Formula	Space group	System	Functional	Remark	Result
tetragonal CuAlSe2(103) grown on trigonal SrMg2As2(10-11)	-	-	r2SCAN+rVV10	-	work of separation 0.600 J/m²; shortest distance across 2.33 Å; interface dipole 0.694 eV
cubic MgAu(110) grown on rhombohedral InF3(10-14), fit 4	-	-	r2SCAN+rVV10	-	shortest distance across 1.87 Å; interface dipole -1.97 eV
P21/m PbTi3O7(001) on F-43m BAs(111)B	-	-	r2SCAN+rVV10	-	work of separation 1.50 J/m²; shortest distance across 1.36 Å; interface dipole -2.03 eV
Fm-3m RbBr(110) on R-3c Al2O3(01-12)	-	-	r2SCAN+rVV10	-	work of separation 0.467 J/m²; shortest distance across 2.61 Å; interface dipole -1.16 eV
NaxAg1−xNbO3 (x = 0.5)/BaTiO3 heterojunction, coherently strained to (001)-oriented K0.5Ag0.5NbO3	-	-	a dielectric-dependent hybrid+SOC	this method failed a lab check: barrier for electrons	electron barrier from the first layer into the second 0.304 eV
La(001) deposited on HfN(001)	-	-	r2SCAN+rVV10	-	work of separation 2.09 J/m²; work of adhesion (at most twice the metal's surface energy) 1.68 J/m²; contact angle 0 degrees; spacing 2.64 Å
4H-SiC covered by a-Pr0.5Zr0.5O1.07N0.46	-	-	r2SCAN with hybrid band edges	a learned potential made the glass; this method failed a lab check: barrier for electrons; 4f levels left out	electron barrier -0.101 eV
Sn(100) deposited on baddeleyite-structured HfO2(−111)	-	-	r2SCAN+rVV10	-	spacing 2.31 Å
F-43m AlSb(110) on R-3m CuInO2(01-12)	-	-	r2SCAN+rVV10 with HSE06 band edges	-	valence offset (film less substrate) 1.42 eV; conduction offset (film less substrate) 1.29 eV
face-centered cubic Pd(111) on top of orthorhombic AlInN2(010) [wurtzite (10-10)], fit 2	-	-	r2SCAN+rVV10 with HSE06 band edges	this method failed a lab check: a barrier's change between two metals on one substrate	electron barrier 1.16 eV; hole barrier 1.35 eV
Au(111) deposited on YF3(111)	-	-	r2SCAN+rVV10	this method failed a lab check: a work of adhesion's change between two substrates	work of separation 0.490 J/m²; work of adhesion (at most twice the metal's surface energy) 0.486 J/m²; contact angle 127 degrees
Ni9Mn2Nb	P4/mmm, tetragonal	(100) slab	r²SCAN	-	surface energy 2.49 J/m2